DFT results

| crystal | symmetry | case | method | remark | result |
|---|---|---|---|---|---|
| tungsten disilicide | - | ledge along [1-11] on the (110)-oriented surface, C11b structure, unreconstructed single-layer step on the vicinal (4 3 -1) surface, 13.7 Å terraces, third-lowest-energy edge termination (PBEsol, midway chemical potentials), least-coordinated atom W with 5 neighbours, 1 Si atom per period short of bulk plus terraces | RPBE on rescaled PBEsol geometries | the same calculation in r2SCAN+rVV10 missed its lab check | step formation energy per period (chemical potentials midway between the pure elements' limits) 1629 meV; step formation energy per length (chemical potentials midway between the pure elements' limits) 356.9 meV/Å; step formation energy per period (W-rich, at pure W's chemical potential) 1398 meV; step formation energy per period (Si-rich, at pure Si's chemical potential) 1860 meV |
| iridium | Fm-3m | ledge along [1-10] on the (110)-oriented surface, no reconstruction, monolayer-high, from the (7 7 -1) vicinal surface with 13.4 Å wide terraces | RPBE on rescaled PBEsol geometries | the same calculation in r2SCAN+rVV10 missed its lab check; not converged with the slab's thickness or the k-mesh; the unreconstructed terrace may be unstable against steps | step formation energy per period -132 meV; step formation energy per length -48.2 meV/Å |
| titanium nitride | Fm-3m | triangular-microfaceted close-packed step (B step) between Ti-terminated (111) terraces, 1 ML step without reconstruction, from vicinal (332) (w_terrace = 13.8 Å), 2nd most stable step-edge termination at mid-range μ in PBEsol, CN_min = 2 (Ti), ΔN_N = −0.33 per period referenced to bulk and terraces | r2SCAN+rVV10 on rescaled PBEsol geometries | this method missed its lab check; run without spin, though a magnetic state lies lower; the unreconstructed terrace may be unstable against steps | step formation energy per period (chemical potentials midway between the pure elements' limits) 873 meV; step formation energy per length (chemical potentials midway between the pure elements' limits) 291.7 meV/Å; step formation energy per period (Ti-rich, at pure Ti's chemical potential) 192 meV; step formation energy per period (N-rich, at pure N's chemical potential) 1555 meV |